Calculated properties

Te substituting for Sb (next to 3 Al and 1 Ga) in ordered Ga$_{0.375}$Al$_{0.625}$As$_{0.75}$Sb$_{0.25}$ (Cm) (1-in-6 replacement) was studied in optB88-vdW, where its calculated highest occupied to lowest unoccupied eigenvalue gap equals 0.000 eV. Within DFT-r2SCAN, Sb substituting for Cd in stannite copper cadmium germanium selenide (I$\bar{4}$2m) (1-in-5 replacement) is found to have a calculated widest DOS gap near the Fermi level E$_F$ of 0.221 eV and a calculated highest occupied to lowest unoccupied eigenvalue gap of 0.217 eV. When undoped Cu2CdGeSe4 (α, stannite type, I-42m) is measured, the band gap is 1.29 eV.